Computed values

2H-Se₂W (P6₃/mmc, No. 194), complex of Re incorporated on the W sublattice and Cl incorporated on the Se sublattice, 2H phase, at the experimental lattice parameters, q = 0 / DFT-r2SCAN (remark: such values missed their lab check, which had only other elements) / initial-state W 4f binding-energy shift from the perfect crystal (mean over 2 atoms 2.5 Å from the defect's centre): 0.22 eV / initial-state Se 3d binding-energy shift from the perfect crystal (mean over 2 atoms 2.6 Å from the defect's centre, the lower in value of 2 sorts there): 0.04 eV / initial-state Se 3d binding-energy shift from the perfect crystal (one atom 2.6 Å from the defect's centre, the higher in value of 2 sorts there): 0.13 eV / initial-state Se 3d binding-energy shift from the perfect crystal (one atom 3.5 Å from the defect's centre): 0.00 eV / initial-state W 4f binding-energy shift from the perfect crystal (mean over 2 atoms 3.5 Å from the defect's centre): 0.04 eV / initial-state Se 3d binding-energy shift from the perfect crystal (mean over 2 atoms 3.7 Å from the defect's centre): 0.02 eV